- Se-doped AlN (P63mc, 1.39% of N sites substituted, 6.7×10²⁰ cm⁻³), periodic array of neutral dopants, at the undoped r2SCAN lattice, site symmetry m, no spin-orbit coupling: TASK on r2SCAN geometries (remark: not checked against measurements) calculated mean energy of the in-gap dopant band (majority spin, VBM = 0) 4.31 eV, calculated in-gap impurity band minimum above the VBM (majority spin) 4.23 eV, calculated energy above Ev of the top of the majority-spin impurity band in the band gap 4.34 eV, occupancy of the majority-spin in-gap impurity band 100 %, Se site-projected character of the majority-spin impurity band (IB) within the bandgap 0.0 %, combined contribution of the sites adjacent to the Se dopant to the spin-majority defect band in the gap 23 %